- gaseous Rh(CH2CHCHCH2)Cp, 10 Pa in 100 Pa of N2: unimolecular rate theory on r²SCAN-D4//PBE0-D3(BJ) (remark: the same calculation in ωB97M-V missed its lab check on main-group rates; the fastest channel needs a change of spin, so may be far slower) log10 of an upper bound on the total one-step unimolecular decomposition rate in s⁻¹ (100 °C) -28.1, log10 of an upper bound on the total one-step unimolecular decomposition rate in s⁻¹ (200 °C) -17.8, log10 of an upper bound on the total one-step unimolecular decomposition rate in s⁻¹ (300 °C) -11.2, log10 of an upper bound on the total one-step unimolecular decomposition rate in s⁻¹ (400 °C) -6.5, temperature at which an upper bound on the total one-step unimolecular decomposition rate reaches 0.01 s⁻¹ 540 °C
- gaseous N(CH3)3, 10 Pa mixed with 100 Pa of N2: unimolecular rate theory on r²SCAN-D4//PBE0-D3(BJ) (remark: the same calculation in ωB97M-V missed its lab check on main-group rates) log10 of an upper bound on the total one-step unimolecular decomposition rate in s⁻¹ (100 °C) -20.7, log10 of an upper bound on the total one-step unimolecular decomposition rate in s⁻¹ (200 °C) -12.2, log10 of an upper bound on the total one-step unimolecular decomposition rate in s⁻¹ (300 °C) -6.7, log10 of an upper bound on the total one-step unimolecular decomposition rate in s⁻¹ (400 °C) -3.1, temperature at which an upper bound on the total one-step unimolecular decomposition rate reaches 0.01 s⁻¹ 440 °C